DFT results

According to r2SCAN+rVV10 on rescaled rev-vdW-DF2 geometries, the Si-terminated tetragonal MoSi2(112) surface with one Si atom at 0.5 Å depth replaced by Pt (remark: the same calculation in rev-vdW-DF2 missed its lab check on pure metals) has an energy to replace one silicon atom with platinum using the elemental solids as reservoirs of -0.21 eV and a solute segregation energy (zero at the corresponding site 4.4 Å deep, negative where this site is more stable) of -2.58 eV. At the r2SCAN+rVV10 on rescaled rev-vdW-DF2 geometries level, substitutional Pt at the Ni site 4.0 Å below the Ni/Si-terminated NiSi(111) surface (axes b < a < c) (remark: the same calculation in rev-vdW-DF2 missed its lab check on pure metals) shows an energy to replace one nickel atom with platinum, using solid platinum and ferromagnetic solid nickel as reservoirs of -0.26 eV. According to RPBE on rescaled rev-vdW-DF2 geometries, substitutional Sn at a site 3.7 Å below the Rh(100) surface (remark: the same calculation in rev-vdW-DF2 missed its lab check on pure metals) has a substitutional defect formation energy with chemical potentials from solid α-Sn and solid Rh of -0.45 eV. At the rev-vdW-DF2 level, Al_W in WSi2(112) (tetragonal, Si-terminated, site depth 3.1 Å) (remark: this method missed its lab check on pure metals) shows an energy to replace one tungsten atom with aluminum using the elemental solids as reservoirs of 1.98 eV and a solute segregation energy (zero at the corresponding site 5.1 Å deep, negative where this site is more stable) of -0.22 eV. At the BEEF-vdW on rescaled rev-vdW-DF2 geometries level, the C_Sc defect 2.6 Å beneath the Al/Sc-terminated (111) surface of Al3Sc (C relaxes off the site) (remark: the same calculation in rev-vdW-DF2 missed its lab check on pure metals) shows a substitution energy of C for Sc (C referenced to gas-phase CH4 minus 2 H2, Sc to solid Sc) of 4.35 eV and a solute segregation energy (zero at the corresponding site 4.9 Å deep, negative where this site is more stable) of -0.40 eV. According to RPBE on rescaled rev-vdW-DF2 geometries, As substituting for one Mo atom 0.7 Å beneath the stepped Mo(321) surface (remark: the same calculation in rev-vdW-DF2 missed its lab check on pure metals) has an As-on-Mo defect formation energy E_f (chemical potentials: gas-phase AsH3 − 3/2 H2 for As, elemental solid for Mo) of -1.83 eV and a solute segregation energy (zero at the corresponding site 4.0 Å deep, negative where this site is more stable) of -2.02 eV. According to RPBE on rescaled rev-vdW-DF2 geometries, Mg substituting for one Si atom at a depth of 3.1 Å in Si-terminated C54 TiSi2(111) (axes a < b < c) (remark: the same calculation in rev-vdW-DF2 missed its lab check on pure metals; the clean surface is partly reconstructed) has an energy to replace one silicon atom with magnesium using the elemental solids as reservoirs of 1.17 eV and a solute segregation energy (zero at the corresponding site 4.4 Å deep, negative where this site is more stable) of -0.19 eV. At the BEEF-vdW on rescaled rev-vdW-DF2 geometries level, As in place of one Si atom in the top plane of the Si-terminated Mo3Si(110) surface (remark: the same calculation in rev-vdW-DF2 missed its lab check on pure metals) shows an As-on-Si defect formation energy E_f (chemical potentials: gas-phase AsH3 − 3/2 H2 for As, elemental solid for Si) of -1.39 eV and a solute segregation energy (zero at the corresponding site 3.2 Å deep, negative where this site is more stable) of -1.84 eV. According to BEEF-vdW on rescaled rev-vdW-DF2 geometries, substitutional W at a site 3.0 Å below the Ru(10-10) surface (remark: the same calculation in rev-vdW-DF2 missed its lab check on pure metals) has an energy to replace one ruthenium atom with tungsten using the elemental solids as reservoirs of -0.43 eV and a solute segregation energy (zero at the corresponding site 4.6 Å deep, negative where this site is more stable) of -0.19 eV. According to BEEF-vdW on rescaled rev-vdW-DF2 geometries, substitutional Mo on one Si site 6.1 Å below the Si-terminated CoSi2(111) surface (remark: the same calculation in rev-vdW-DF2 missed its lab check on pure metals; the thin clean slab is slightly more stable with its upper planes slid) has an energy to replace one silicon atom with molybdenum using the elemental solids as reservoirs of 0.57 eV. According to rev-vdW-DF2, Mg placed in a single Ti vacancy 1.3 Å below the γ-TiAl(110) surface with Al termination (indices of the four-atom cell) (remark: this method missed its lab check on pure metals) has an energy to replace one titanium atom with magnesium using the elemental solids as reservoirs of 0.65 eV and a solute segregation energy (zero at the corresponding site 4.2 Å deep, negative where this site is more stable) of -0.18 eV. According to rev-vdW-DF2, In-substituted θ-CuAl2(001) (Al-terminated, one Al → In, site depth 4.7 Å) (remark: this method missed its lab check on pure metals) has an In-on-Al defect formation energy E_f (chemical potentials: gas-phase InH3 − 3/2 H2 for In, elemental solid for Al) of -1.45 eV. At the BEEF-vdW on rescaled rev-vdW-DF2 geometries level, I_Ta in Al3Ta(110) (Al-terminated, site depth 4.0 Å) (I relaxes off the site) (remark: the same calculation in rev-vdW-DF2 missed its lab check on pure metals; a host atom moved far off its site) shows an E_f(I_Ta) vs. HI(g) − 0.5 H2(g) and solid Ta of 4.70 eV. At the r2SCAN+rVV10 on rescaled rev-vdW-DF2 geometries level, a single C-for-Ir substitution in the uppermost atomic plane of Ir(111) (C relaxes off the site) (remark: the same calculation in rev-vdW-DF2 missed its lab check on pure metals; metastable, as the impurity lies lower away from the site) shows a substitution energy of C for Ir (C referenced to gas-phase CH4 minus 2 H2, Ir to solid Ir) of 4.08 eV and a solute segregation energy (zero at the corresponding site 4.4 Å deep, negative where this site is more stable) of -0.74 eV. At the RPBE on rescaled rev-vdW-DF2 geometries level, Cl_Ni in NiAl(100) (Al-terminated, site depth 1.4 Å) (remark: the same calculation in rev-vdW-DF2 missed its lab check on pure metals; the clean slab may be magnetic; metastable, as the impurity lies over 1 eV lower away from the site) shows an energy to replace nickel with chlorine, using ferromagnetic solid nickel and gas-phase HCl minus ½ H2 as reservoirs of 4.14 eV. At the BEEF-vdW on rescaled rev-vdW-DF2 geometries level, substitutional W at a site 4.5 Å below the Pd(111) surface (remark: the same calculation in rev-vdW-DF2 missed its lab check on pure metals) shows an energy to replace one palladium atom with tungsten using the elemental solids as reservoirs of -1.15 eV.